DFT results

Within PBEsol, Cu$_2$S$_2$Sr (I4/mmm, no. 139) (remark: doubtful) is found to have an orientationally averaged electronic relative permittivity ε$_r$,∞ of 9.576 and a directionally averaged long-wavelength refractive index of 3.095.
Within PBEsol, Te (P3$_1$21, no. 152) (uniaxially strained by +2.4% along [0001], zero transverse strain) (remark: doubtful: it relaxed to a cell whose proportions differ from the given one's by over 8%) is found to have an E$_{strain}$ of 5.003 meV per atom and a uniaxial tensile stress (negative in compression) of 2.080 GPa.
Gd2Li2In (P4/mbm) was studied in HSE12s, where its atomic volume equals 24.7 A^3/atom.
CoCu (R$\bar{3}$m, no. 166) (10 GPa) was studied in r2SCAN, where its atomic volume equals 10.7 A^3/atom.
Within PBEsol, Cd2GeSe4 (I-42m) is found to have an effective mass of electrons of 0.15 mₑ.
Within TASK, Al$_4$GeS$_{10}$Zr (Amm2, no. 38) (biaxial ε$_∥$ = +0.5%, (100) plane) (remark: doubtful) is found to have an effective mass of electrons of 1.24 mₑ.
Ag8In3Sn (R3m) was studied in rev-vdW-DF2, where its DOS within ~0.4 eV of E$_F$ equals 0.350 states/eV per atom.
Within vdW-DF-C09, La2GeBr2 (P-3m1) (remark: without LO-TO splitting) is found to have a highest-frequency Γ mode without LO–TO splitting of 185 1/cm.